First-principles data

With DFT (r2SCAN), we obtain for an In14 Ni21 Sb2 Sn5(0001) slab in P6/mmm (slab: large) a H adsorption energy (r2SCAN) of -0.66 eV, a S adsorption energy (r2SCAN) of -1.01 eV and a difference in adsorption energies (H minus S) at the r²SCAN level of 0.35 eV.